Calculated properties

Within rev-vdW-DF2, WReTe4 [P-6m2, No. 187] (external pressure of 4 GPa) is found to have a volume of 23 Å³/atom.

Within PBE+D3(BJ), Mo3ReS5Se3 [Pm, No. 6] ((001) plane strained biaxially by -0.75%) (remark: doubtful: the cell may not be fully relaxed) is found to have a DOS within ~0.4 eV of EF of 0.275 states/eV per atom, a ΔE vs. the undeformed cell of 3.121 meV/atom and a mean in-plane normal stress in the tension-positive convention of -1.325 GPa.